DFT results

formula; space group; system; method; remark; result
Ti-Au-Al-Tl compound Ti4Au4AlTl3; P-43m, #215; -; vdW-DF-cx; doubtful: it includes the strain energy of another functional's geometry; enthalpy of mixing ΔH_mix from the F-43m end members TiAuAl and TiAuTl -9.175 meV/atom
Ba-Zn compound BaZn2; Imma, #74; -; PBEsol; -; "cell length a 4.923 Å; cell length b 7.979 Å; c 7.449 Å; mass density 6.086 g/cc; mean NN distance 2.872 Å; minimum interatomic distance 2.680 Å"
Y-Co-Ga compound Y4Co3Ga; Pmm2, #25; -; HSEsol; -; "DOS within ~0.4 eV of EF 0.586 states/eV per atom; spin polarisation of the electronic states near the Fermi level -17.40 %; largest local spin magnetic moment μ_spin 1.701 μ_B"
Ti-Ru compound Ti3Ru; Cmcm, #63; (010) slab, t_film = 13.3 Å; HSE12s; -; DOS within ~0.2 eV of EF 0.679 states/eV per atom
nickel molybdenum oxide Ni2Mo3O8; P6_3mc, #186; Ga_Ni (4-fold site), 1 in every 4 substituted; LDA+U; doubtful: the moment doesn't fit the electron count, so bands are partly filled on this k-mesh; "M_tot per cell 6.384 μ_B; largest local spin magnetic moment μ_spin 1.664 μ_B"
Ba2TaNbO6; Fm-3m; -; SevenNet-l3i5 (machine-learned potential); -; ΔEf -2.83 eV/atom
Rh-Pt-Al compound Rh3PtAl4; Pmmm, #47; -; r2SCAN; -; volume 13.5 Å^3/atom
potassium permanganate; -; (001) surface slab, ~11 Å thick, outermost O replaced by S; PBEsol; -; valence band maximum below the vacuum level 6.27 eV